DFT results

InGaZnO4 with an amorphous structure, O atom (bonded to 2 In and 1 Ga; 2.74 Å from the defect) at an O vacancy (charge +2; the missing O was bonded to 1 In, 1 Ga and 1 Zn; nearest metals In at 2.1 Å, Ga at 2.3 Å, Zn at 2.4 Å, In at 3.0 Å and In at 3.4 Å) by r2SCAN meta-GGA (remark: not checked against measurements; a learned potential made the glass; without the cell's charged background, about 0.2 eV higher per unit of positive charge; with the core hole its sign may differ) -> O 1s BE shift (initial state only) vs. mean O BE of the defect-free film 0.42 eV, initial-state oxygen 1s core-electron binding energy minus that of the same atom without the defect 0.55 eV
a-InZnO (In:Zn = 1:3), O atom (bonded to 2 In and 2 Zn; 3.16 Å from the defect) at an O vacancy holding one H (charge +1; as H on metal; the missing O was bonded to 1 In and 3 Zn; nearest metals Zn at 1.9 Å, Zn at 1.9 Å, Zn at 2.5 Å, In at 2.7 Å and In at 3.3 Å) by r2SCAN meta-GGA (remark: not checked against measurements; a learned potential made the glass; the structure isn't a minimum in HSE06; without the cell's charged background, about 0.2 eV higher per unit of positive charge; with the core hole its sign may differ) -> O 1s BE shift (initial state only) vs. mean O BE of the defect-free film -0.05 eV, initial-state oxygen 1s core-electron binding energy minus that of the same atom without the defect 0.08 eV